compound  symmetry  theory  result
C₁₃H₁₃N₃OS  P2₁  r²SCAN+rVV10  energy above hull 206 meV/atom; cohesive energy 4.95 eV/atom; density 1.50 g/cm³
C₆H₅Ag₂BrO₅S  P2₁/c  r²SCAN+rVV10  electrons per atom (filled shells, Ag 4d) 9.9; band centre from the valence band top (filled shells, Ag 4d) -2.39 eV; electrons per atom (filled shells, H 1s) 0.5; band centre from the valence band top (filled shells, H 1s) -7.18 eV; electrons per atom (filled shells, C 2p) 2.6; band centre from the valence band top (filled shells, C 2p) -5.53 eV
Ta₂Ni₉Al  P4/mmm  r2SCAN meta-GGA  volume 11.7 Å³/atom
Cs2Te3  Cmc21  r²SCAN+rVV10  electrons per atom (filled shells, Cs 5p) 6.0; band centre from the valence band top (filled shells, Cs 5p) -8.40 eV; electrons per atom (filled shells, Te 5s) 1.9; band centre from the valence band top (filled shells, Te 5s) -10.35 eV; electrons per atom (filled shells, Te 5p) 4.5; band centre from the valence band top (filled shells, Te 5p) -1.71 eV
La₈Zn₂In  C2/m  r2SCAN meta-GGA  plasma frequency 2.44 eV; rms Fermi velocity 2.65 ×10⁵ m/s; resistivity times mean free path 23.2 ×10⁻¹⁶ Ω m²; lowest plasma frequency 2.23 eV; highest plasma frequency 2.57 eV; resistivity times mean free path along best axis 20.9 ×10⁻¹⁶ Ω m²
RbClF₆  R-3  r2SCAN meta-GGA  electron density of states mass 19 m_e; effective density of conduction states at 300 K 2.1e+21 per cm³; distance to the next conduction band 0.00 eV; hole mass 14 m_e; hole density of states mass 18 m_e; effective density of valence states at 300 K 2e+21 per cm³
MgMn₂Au₈  C2/m  r2SCAN meta-GGA  plasma frequency 4.80 eV; rms Fermi velocity 7.16 ×10⁵ m/s; resistivity times mean free path 16.4 ×10⁻¹⁶ Ω m²; lowest plasma frequency 4.13 eV; highest plasma frequency 5.12 eV; resistivity times mean free path along best axis 14.3 ×10⁻¹⁶ Ω m²
Ba₃WO₆  C2/m  r2SCAN meta-GGA  hole mass (at 3° from the normal to the bc plane) 1.6 m_e; hole mass (at 3° from c) 1.9 m_e; hole mass (along b) 3.1 m_e
Ba₂Ac₂Mn₄O₁₁  Cmmm  r²SCAN+U  Neel temperature 211 K; mean field temperature 362 K; Curie Weiss temperature 302 K; magnon bandwidth 88 meV; fastest magnon speed 5.4 km/s; slowest magnon speed 2.6 km/s
Mg₁₄ZnMnO₁₆  P4/mmm  r2SCAN meta-GGA  mean spins with what they induce (Mn) 4.95 μB
Ba2PtSbN  P4/mmm  r²SCAN+rVV10  formation energy -0.94 eV/atom
C₁₂H₁₂CoN₈  P2₁/c  r²SCAN+rVV10  electrons per atom (filled shells, Co 3d) 7.3; band centre from the valence band top (filled shells, Co 3d) -2.11 eV; electrons per atom (filled shells, C 2p) 2.8; band centre from the valence band top (filled shells, C 2p) -5.61 eV; electrons per atom (filled shells, N 2p) 3.5; band centre from the valence band top (filled shells, N 2p) -5.91 eV
LiPb₂InBr₆  R3  r²SCAN+rVV10  electrons per atom (filled shells, Br 4p) 5.4; band centre from the valence band top (filled shells, Br 4p) -2.39 eV
Ba₃Er₂Cu₂PtO₁₀  C2/m  r2SCAN meta-GGA  distance to the next valence band of its spin 0.09 eV
Hg2SeS  P3m1  r²SCAN+rVV10  shear modulus 12.3 GPa; Young's modulus 34.4 GPa; Poisson ratio 0.40; density 7.79 g/cm³; hydrostatic bulk modulus 56.5 GPa; universal anisotropy index 0.48
SrMg₂Zn₂  C2/m  r2SCAN meta-GGA  interband ε2 (0.5 eV) 59; interband ε2 (0.75 eV) 38; interband ε2 (1 eV) 27; interband ε2 (1.25 eV) 17; interband ε2 (1.5 eV) 14; interband ε2 (2 eV) 12